Simulation summary

crystal, symmetry, case, method, result, observed
AuCuCoSn, P3m1, at 10 GPa, r2SCAN, "electronic DOS in a window of about ±0.2 eV centered on the Fermi energy 0.525 states/eV per atom; ⟨v_F⟩ 4.100 10⁵ m/s; Drude plasma energy ħω_p averaged over directions 4.133 eV; ħω_p,ab 4.445 eV; Drude plasma energy ħω_p along the c axis 3.425 eV; orientation-averaged ρλ product 13.46 10⁻¹⁶ Ω m²", -
PdRh2Pt, I-4m2, -, HSEsol, electronic DOS in a window of about ±0.2 eV centered on the Fermi energy 1.109 states/eV per atom; ⟨v_F⟩ 3.998 10⁵ m/s, -
In4GaSb5, Imm2, -, r2SCAN, atomic volume 33.9 A^3/atom, -
CoNiCuIn, Pmmm, -, r²SCAN+rVV10, electronic DOS in a window of about ±0.4 eV centered on the Fermi energy 0.467 states/eV per atom; electron spin polarization in an energy window around E_F -18.31 %; largest local spin magnetic moment μ_spin 1.752 Bohr magnetons, -
Sc3NiAu2, P4/mmm, -, LDA, electronic DOS in a window of about ±0.2 eV centered on the Fermi energy 0.816 states/eV per atom, -
GeSi2, I41/amd, at 0.5 GPa, TPSSh, theoretical lowest direct band-gap energy E_dir 1.013 eV, -
AlSiS, R-3m, at 4 GPa, PET-OMAD-S+D3(BJ) (machine-learned potential), atomic volume 19.1 A^3/atom, -
MgAg3, Pmmm, -, HISS, theoretical energy gap 0.00 eV, -
ZnTe, F-43m, -, HSE06, theoretical lowest direct band-gap energy E_dir 2.246 eV, band gap = 2.3 eV (300 K)
Ca2PdCuP2, P-6m2, -, vdW-DF-cx, ΔH_f -0.98 eV/atom, -
ordered In0.75Al0.25P, R3m, -, optB88-vdW, atomic volume 25.1 A^3/atom, -
Cd5HgSSe5, R3, -, PET-MAD-S 1.6 (machine-learned potential), bulk modulus B 49 GPa, -